## Si(100)(2×1) with H–Si–Si–H dimers after replacement of H by Br to a coverage of 5.1 × 10¹⁴ atoms/cm², recoil ejection of Br from the surface, kick along the outward normal to the Br atom, which has 1 Br-Si bond to the surface and is outermost, 1.18 nm² cell at 0 K, one trajectory after a recoil of 4.909 eV
r²SCAN molecular dynamics results
potential energy change at 16.19 fs: 0.80 eV
potential energy change at 33.79 fs: 1.76 eV
potential energy change at 53.59 fs: 2.71 eV
potential energy change at 79.99 fs: 3.57 eV
potential energy change at 117.39 fs: 3.83 eV

## clean Cu(111) surface, one impact of a neutral 50 eV Ar atom, incident along the normal, on a line that passes 0.71 Å from Cu at the top and 1.90 Å from Cu at the top, slab at 0 K, depths below the host's highest atom, negative above it
r²SCAN molecular dynamics results
remark: one trajectory, not a mean
potential energy change at 160.7 fs: 21.54 eV

## Cl-terminated Ge(100)-(2×1) (one Cl per dimer atom), recoil ejection of GeCl from the surface, kick along the outward normal to the group GeCl as a whole, which has 3 Ge-Ge bonds to the surface and whose Ge lies 2.03 Å below the highest atom, 1.28 nm² cell at 0 K, one trajectory after a recoil of 6.496 eV
r²SCAN molecular dynamics results
potential energy change at 168.67 fs: 4.69 eV
potential energy change at 213.33 fs: 4.94 eV

## amorphous SiO2 (1.4 free OH nm⁻²), one impact of a neutral 50 eV Ar atom, incident at 30° from the normal, on a line that passes 1.84 Å from O 1.0 Å below the top and 1.53 Å from O 2.8 Å below the top, slab at 0 K, depths below the host's highest atom, negative above it
r²SCAN molecular dynamics results
remark: one trajectory, not a mean; a learned potential made the glass
potential energy change at 0.8 fs: -0.01 eV
potential energy change at 5 fs: 0.08 eV
potential energy change at 9.2 fs: 0.61 eV
potential energy change at 13.4 fs: 1.96 eV
potential energy change at 17.7 fs: 2.65 eV
potential energy change at 22.1 fs: 2.11 eV